| compound | symmetry | functional | net spin moment [μ_B/atom] |
|---|---|---|---|
| VInI$_{3}$ | R3c | r2SCAN+U+rVV10 | 0.0 |
| VCrCoCaSe$_{6}$ | P312 | r²SCAN | 0.4 |